With r2SCAN, we obtain for MgPb3S4 [R-3m] an orientationally averaged effective hole mass (harmonic average) of 0.213 m_e.
Calculations on ordered In0.25Ga0.75P [Pm-3m] with HSE06 yield a V/N of 17.8 Å³ per atom.
Calculations on the point defect As_P⁰ (site 4 of 5) in Al3AsIn3P5 [Pmm2] (relative to the pure elements, supercell of 24 atoms) with rMS-RPBEl yield a formation energy E_f of 0.15 eV.
Calculations on C3Hf3N2Nb2 [I4/mmm] with LDA yield an average DOS within approximately ±0.2 eV of the Fermi level of 0.325 states/eV per atom.
With TM, we obtain for GaLa2Rh3Si4 [P-4m2] an average DOS within approximately ±0.4 eV of the Fermi level of 0.571 states/eV per atom.
Calculations on Cl2HRb3 [P-3m1] with PET-OMAD-S (machine-learned potential) yield a V/N of 32.3 Å³ per atom.
With PBEsol, we obtain for the (100) surface of beta-PtO2 [Pnnm] (13.4 Å film) a surface energy of 1.73 J/m².
Calculations on a neutral Cu vacancy in TiNi5Cu2 [I4/mmm] (32-atom cell) with PBEsol yield an average DOS within approximately ±0.4 eV of the Fermi level of 0.944 states/eV per atom.